Calculated properties

- Cu2NiSi in #119: DFT-r2SCAN V/N 11.1 Å³/atom
- Ca2MnPd3Ge4 in P-4m2: DFT-r2SCAN V/N 18.9 Å³/atom